Computed values

formula; symmetry; case; method; remark; result; lab value
SrYF5; P4/mmm; -; DFT-PBEsol; -; "density 5.028 g/cm³; mean distance to the nearest neighbour 2.377 Å; lattice constant a 3.777 Å; lattice constant c 6.287 Å; mean distance from the Y site to its 8 nearest neighbours 2.260 Å"; -
LaNi4Pb; Cmmm; -; MACE-MPA-0 (machine-learned potential); -; bulk modulus 104 GPa; -
InSbSSe2; P3m1; -; HSE06+D3(BJ); -; calculated band gap 0.84 eV; -
BNH5Cl; Cmc21; -; HLE17; -; "onset of strong absorption (10 per μm) 8.050 eV; reflectance at 589 nm 4.518 %; refractive index at 589 nm 1.540; extinction coefficient at 589 nm 0.000; refractive index at 193 nm 1.705; extinction coefficient at 193 nm 0.000"; -
cubic NbC; -; -0.8% biaxial strain in the (110) plane; PBEsol+DMFT; -; "largest lasting moment of a d shell in the paramagnet 0.000 μB; largest instantaneous moment of a d shell 1.653 μB; mass enhancement of the quasiparticles 1.055"; -
Ru2RhNiAl4; P4mm; -; hybrid DFT (HSE06); -; bulk modulus 206 GPa; -
Cu4MgSn; C2/m; on the lattice of Cu4ZnSn; BEEF-vdW; -; density of states within about 0.2 eV of the Fermi level 0.247 states/eV per atom; -
Cu3AuPd6; C2; -; DFT (r2SCAN); -; formation energy -0.08 eV/atom; -
D88 Mn5Ge3; -; -2.4% biaxial strain in the (0001) plane; DFT-PBEsol; -; volume 12.5 Å³/atom; -
CuPdAu7; P-31c; -; EAM (force field); -; "shear modulus (Hill average) 32.87 GPa; Young's modulus (Hill average) 92.57 GPa; highest zone-centre vibration of the computed cell 154.4 cm⁻¹; energy relative to the P312 order -0.073 meV/atom; Poisson's ratio (Hill average) 0.408; longitudinal speed of sound in a polycrystal 3.464 km/s"; -
NbWRu2Co2; Imm2; -; DFT (r2SCAN); -; "lattice constant a 4.748 Å; lattice constant b 5.100 Å; lattice constant c 6.875 Å; density 11.91 g/cm³; mean distance to the nearest neighbour 2.534 Å"; -
Lu3Bi3Al2N; Fmm2; -; DFT-PBEsol; -; volume 24.6 Å³/atom; -
NiAgCuAl; Pmmm; +3% biaxial strain in the (001) plane; PET-MAD-S 1.6 (machine-learned potential); -; "energy relative to the unstrained cell 13.31 meV/atom; mean in-plane stress, positive in tension 5.147 GPa"; -
OsO2F4; P61; +1.5% biaxial strain in the (0001) plane; HSE06+D3(BJ); -; volume 14.8 Å³/atom; -
S; C2221; -; r2SCAN+D3(BJ); doubtful: it relaxed to a cell whose proportions differ from the given one's by over 8%; bulk modulus 11 GPa; S (orthorhombic, Fddd): bulk modulus = 7.7 GPa
Mn4Fe3Ni; P-4m2; -; MEAM (force field); without LO-TO splitting; highest zone-center phonon frequency 232 cm-1; -
Cr2Se2ClI; Pmm2; -; r2SCAN+rVV10; -; largest spin moment on one atom 3.153 μB; -
BeCdGe2As4; I-42m; -; r2SCAN0; -; volume 21.8 Å³/atom; -
Zn2Y; Fd-3m; -; DFT-PBEsol; -; volume 18.3 Å³/atom; -
PbCdSn2Te4; P2/m; -; DFT-PBEsol; -; formation energy -0.29 eV/atom; -
SrPd5Ga2; Immm; -; r2SCAN+D3(BJ); -; density of states within about 0.2 eV of the Fermi level 0.286 states/eV per atom; -
BaCu2O3; Cmmm; -; DFT (r2SCAN); -; longest distance from Ba to its first shell of neighbours 2.802 Å; -
Hf3MoSe6; R-3; -; hybrid DFT (HSE06); -; calculated band gap 0.00 eV; -
ZrGa3; I4/mmm; -; SevenNet-0 (machine-learned potential); -; "shear modulus (Hill average) 26.50 GPa; Young's modulus (Hill average) 72.37 GPa; elastic constant C11 135.6 GPa; elastic constant C12 113.7 GPa; elastic constant C13 49.54 GPa; elastic constant C33 127.0 GPa"; -